Calculations on a neutral Se-on-Ag antisite in AgSbSe₃ (C2/m) (pure-element reservoirs, 30-atom supercell) with r2SCAN+D3(BJ) (remark: doubtful: it includes the strain energy of another functional's geometry) yield a ΔE_f of 0.74 eV.
With WC, we obtain for SrSi₂ (P3̄m1) an electronic density of states near the Fermi level (within about 0.4 eV) of 0.232 states/eV per atom.
With BEEF-vdW, we obtain for the (101̄1) surface of 2H-Ag (thickness t = 6.6 Å) a work function of 4.57 eV. As measured, Ag (phase not stated) has a work function of 4.3 eV (in vacuum).
With DFT (r2SCAN), we obtain for the (101) surface of Co₃Ni₂Al₅ (P4/mmm) (thickness t = 11.1 Å) (remark: doubtful: the cells may be in different spin or electronic states, so their differences needn't come from the stated change) a surface energy σ of 2.56 J/m².
With DFT (PBEsol), we obtain for KLiZnTe₂ (C2/m) a unit-cell edge length a of 14.18 Å, a unit cell dimension b of 4.384 Å, a cell length c of 10.92 Å, a density ρ of 4.235 g/cm3, a mean NN distance of 2.824 Å and a conventional-cell β of 122.1 degrees.
Calculations on the (110) surface of AgCl (P4₂/mnm) (thickness t = 7.5 Å) with DFT (PBEsol) (remark: doubtful: the cells may differ in a second way, such as a distortion that only some of them made, so their differences needn't come from the stated change) yield a surface energy σ of 0.07 J/m².
Calculations on Hf₄S₃Se₄Te (P3m1) with SCAN+rVV10 yield an electronic density of states near the Fermi level (within about 0.4 eV) of 0.187 states/eV per atom.
Calculations on a neutral V vacancy in VMo (Fd-3m) (32-atom cell) with DFT (LDA) yield an electronic density of states near the Fermi level (within about 0.4 eV) of 0.938 states/eV per atom.
With BLYP, we obtain for the (100) surface of Ir₂Co (C2/m) (thickness t = 14.0 Å) a work function of 4.54 eV.
Calculations on Li incorporated on the Zn sublattice (site 1 of 5) in MgZn₅SSe₅ (Cm) (substitution level 1/15) with hybrid DFT (HSE06) (remark: doubtful: a missing or small moment may come from starting with too little spin, or none) yield a substitution energy of 0.96 eV.
Calculations on the (110) surface of TaNb4Mn5 (P4/mmm) (8.6 Å film) with PET-OMat-S (machine-learned potential) yield a surface energy σ of 2.45 J/m².
With DFT (PBEsol), we obtain for a (112̄0)-oriented film of MgTi₃O₆ (thickness t ≈ 8 Å (ordered-cell indices), C substitution at the outermost O sites) a conduction band minimum below the vacuum level of 4.69 eV.